According to DD-PBE0 on HSE06 geometries, Se at the O position in monoclinic zirconia (charge -1, spin 1/2, on the O site with 3 Zr at a mean 2.09 Å, about C1 symmetry, nucleus: Zr with 7 O at 2.06 to 2.29 Å, 3.13 Å from the atom with the most spin) (remark: not checked against measurements) has a quadrupolar coupling constant of ⁹¹Zr of -7.58 MHz.
At the r²SCAN on HSE06 geometries level, La at the Hf position in HZO (space group #7) (polar orthorhombic phase, Hf and Zr in alternate (001) planes, charge +1, spin 1, about C1 symmetry, nucleus: Zr with 7 O at 2.03 to 2.28 Å, 8.3 Å from the atom with the most spin) (remark: a lower, rearranged state exists; the defect's images may have set the spin's place) shows a quadrupolar coupling constant of ⁹¹Zr of 23.1 MHz and an integrated spin magnetization in the atom's Voronoi volume of 0.007 electrons.